First-principles data

Q: What does ωB97M-V//ωB97X-D3(BJ) give for gaseous Ni(CO)(NMe3) (name: carbonyl(trimethylamine)nickel) (remark: not checked against measurements)?
A: The adiabatic ionisation potential (AIP) is 5.90 eV.

Task: estimate the HSE06 on r²SCAN geometries result for an In atom (bonded to 5 O; to 6 O without the defect; 2.29 Å from the defect) at an O vacancy (charge +2; the missing O was bonded to 2 In and 2 Zn; nearest metals Zn at 2.2 Å, In at 2.3 Å, In at 2.4 Å, Zn at 2.5 Å and Zn at 3.4 Å) in amorphous InGaZnO4 (remark: such values missed their lab check, which had only other elements; a learned potential made the glass).
Answer: ¹¹⁵In nuclear quadrupole coupling constant (C_Q) -226 MHz

Q: What does transition-state theory on optB88-vdW//r²SCAN+rVV10 give for the reaction O-H* + BuCHCH2 → O-(BuCHCH2·H)* (BuCHCH2 = 1-hexene) on a-HfO2 with a surface OH coverage of 6.7 per nm² (1.19 nm² slab cell, gas phase at 10 Pa) (remark: r2SCAN+rVV10 missed its lab check on sticking probabilities; includes a surface proton's move; one patch of a glass that a learned potential made; the product can fall back, so it assumes a further step that takes 1 s)?
A: The lg(r_net / s⁻¹) per site, competing pathways excluded, T = 150 °C is -11.3, the lg(r_net / s⁻¹) per site, competing pathways excluded, T = 250 °C is -10.1, the lg(r_net / s⁻¹) per site, competing pathways excluded, T = 350 °C is -10.8 and the lg(r_net / s⁻¹) per site, competing pathways excluded, T = 450 °C is -11.4.

Q: What does PBE0-D3(BJ) give for the gas-phase reaction Hf(NHtBu)(NMe2)3 → Hf(NH2)(NMe2)3 + Me2C=CH2 (remark: not checked against measurements)?
A: The one-step activation enthalpy at 298 K is 280.1 kJ mol⁻¹ and the ΔS‡ (298 K, 1 bar), one step is -2 J/(mol K).

Q: What does optB88-vdW//r²SCAN+rVV10 give for tetrakis(dimethylamido)molybdenum adsorbed on a full inhibitor layer of bis(dimethylamino)dimethylsilane (bound by SiMe2(NMe2)2 → SiC4H12N* + C2H6N*; 1.1 per nm²) on bare TiN(100) surface (1.78 nm² periodic slab model) (remark: not checked against measurements; its electronic state is in doubt)?
A: The molecular E_ads, negative for exothermic adsorption is -0.92 eV.

Q: What does ωB97X-D3(BJ) give for gaseous Ge2 (name: digermanium)?
A: The Ge–Ge distance is 2.332 Å.

Q: What does ωB97M-V//ωB97X-D3(BJ) give for gaseous NiS (name: nickel monosulfide) (remark: a ground state's spin is unsure; not a one-electron transition, so may not be a spectrum's first strong band)?
A: The energy change of the anion on relaxation from the neutral geometry is -0.02 eV.

Task: estimate the harmonic transition-state theory on optB88-vdW//rev-vdW-DF2 result for the conversion of H2O* and Br* into HBr* and OH* over the silicon-terminated (10-11) facet of hexagonal MoSi2 (remark: the same calculation in rev-vdW-DF2 missed its lab check on barriers).
Answer: log10(k_rev/s⁻¹) at 300 °C, per site at unit coverages 10.4

Task: estimate the r²SCAN+rVV10 result for an O vacancy near the interface of HfO2/SiO2 on Si0.75Ge0.25(001) strained to Si (0.3 Å into the Si0.75Ge0.25 from interface 1, the upper (001) face of Si0.75Ge0.25 against SiO2, total charge 0, reaction: among the atoms of Si-Si + HCl, a step that breaks Si-Si and O-H and forms Si-H and Si-H) (remark: one path at one site in one model; not checked against measurements).
Answer: energy of the reaction-path starting point relative to the neutral site and HCl at infinite separation -1.33 eV

Task: estimate the rev-vdW-DF2//r²SCAN+rVV10 result for the reaction O(surface) + F2(g) → 2 F(surface) + 1/2 O2(g) on (010)-oriented α-phase MoO3 (initially adsorbate-free) with 2 F substituted per O removed, at 0.8 O removed per nm² (in-plane supercell area: 1.29 nm2) (remark: not checked against measurements; the slab may be too thin).
Answer: mean differential reaction energy over the range from zero to this coverage -2.86 eV

Task: estimate the ωB97M-V//ωB97X-D3(BJ) result for the formation of the SnF3(AsH3)⁺/F⁻ ion pair in electron collisions with free SnF4(AsH3) molecules (remark: not checked against measurements).
Answer: thermochemical onset at 0 K 9.03 eV

Q: What does HSE06 (relaxed in HSE06) + transition-state theory with r²SCAN prefactors give for H_i defect in amorphous In-Ga-Zn oxide, cation ratio In:Ga:Zn = 1:1:2 (site-averaged value) (remark: a learned potential made the glass; not checked against measurements)?
A: The log₁₀ Γ (Γ in s⁻¹), minimum-barrier O-to-O proton hop, charge +1, T = 100 °C is 4.4, the log₁₀ Γ (Γ in s⁻¹), minimum-barrier O-to-O proton hop, charge +1, T = 250 °C is 6.9 and the log₁₀ Γ (Γ in s⁻¹), minimum-barrier O-to-O proton hop, charge +1, T = 400 °C is 8.1.

Task: estimate the r²SCAN-D4/SMD//B3LYP-D4 with no outer waters and a literature proton hydration energy result for the aqueous equilibrium [SnCl3(OH)3]²⁻ + Cl⁻ + H⁺ ⇌ [SnCl4(OH)2]²⁻ + H2O (remark: not checked against measurements, and ωB97M-V/SMD's mean absolute error on binding constants is 8.1 log units).
Answer: base-10 logarithm of the equilibrium constant at 25 °C 11.1

Q: What does transition-state theory on r²SCAN+rVV10 with PBEsol's prefactor give for one Cu atom adsorbed on two Ti monolayers grown pseudomorphically on Ta(110) (remark: not checked against measurements; the added element's arrangement is assumed; only a scale, as the barrier is under 3 kT)?
A: The hopping rate per path in the easiest direction at 250 °C is 9.3e+10 s⁻¹ and the hopping rate per path in the easiest direction at 400 °C is 1.8e+11 s⁻¹.

Task: estimate the B2GP-PLYP-D3(BJ)//ωB97X-D3(BJ) result for the gas-phase dissociative electron attachment e⁻ + MoCpCl(CO)3 → MoCl(CO)3⁻ + Cp (remark: not checked against measurements).
Answer: thermochemical onset at 0 K -0.04 eV

Q: What does ωB97X-D3(BJ) give for gaseous ScH3 (name: scandium trihydride)?
A: The distance from central Sc to ligand H is 1.818 Å and the H-Sc-H bond angle is 120 deg.